Calculated properties

1. thermal ALD of ZrAl3 on Al-terminated D023-ZrAl3(110) from Zr(N(CH3)2)4, then Al(CH3CH(CH2)CH3)3, doses: 10 Pa for 2 s then 100 Pa for 10 s, with 5 s purges: a mean-field microkinetic model on rev-vdW-DF2 (worse than guessing on published processes) (remark: this model missed its lab check; growth from the precursor alone may be false; the model has no sink for the precursor's carbon, so any that stays limits growth; saturation is unsure, as dense layers rebuild the surface; the cycles deposit an excess of the co-reactant's metal, off the film's composition, with solid Al4C3 favoured; the co-reactant alone keeps depositing its own metal) net Al growth per cycle (200 °C) 71000 atoms/nm², net Zr growth per cycle (200 °C) 1.7 atoms/nm²
2. thermal ALD of Ni2Al3 on Al-terminated Ni2Al3(10-11) from Ni(acac)2, then AlH3(N(CH3)3), doses: 10 Pa for 2 s then 100 Pa for 10 s, with 5 s purges, acac: acetylacetonate: a mean-field microkinetic model on RPBE//rev-vdW-DF2 (worse than guessing on published processes) (remark: this model missed its lab check; the precursor already loosens a ligand as it lands; the model has no sink for the precursor's carbon, so any that stays limits growth; saturation is unsure, as dense layers rebuild the surface; the cycles deposit an excess of the co-reactant's metal, with solid Al2O3 favoured; the co-reactant alone keeps depositing its own metal) net Al growth per cycle (200 °C) 1.1e+06 atoms/nm², net Ni growth per cycle (200 °C) 0.00 atoms/nm², net Al growth per cycle (300 °C) 9.2e+06 atoms/nm², net Ni growth per cycle (300 °C) 0.00 atoms/nm²